First-principles data

sodium hexachloroniobate (NaNbCl$_6$) [P2$_1$/c] by r²SCAN+rVV10 shifted to the HSE06 gap → onset of direct absorption at 1 per μm 3.49 eV, theoretical onset above band gap 0.09 eV, onset of direct absorption at 10 per μm 3.67 eV, direct absorption at 589 nm 0.00 per μm, efficiency of an ideal solar cell 0.5 μm thick by direct absorption 1.3 %
TlUS3 [Pm-3m] by r²SCAN+rVV10 → volume 27.5 Å³ per atom
TlN2F [Cm, No. 8] by r²SCAN+rVV10 → mean electron effective mass 0.62 electron masses
Y$_8$SiTe$_4$S$_3$ [R$\bar{3}$m] by r²SCAN+rVV10 → mean Bader basin volume (Y) 16.3 Å³, mean Bader basin volume (Si) 33.5 Å³, mean Bader basin volume (Te) 39.1 Å³, mean Bader basin volume (S) 28.3 Å³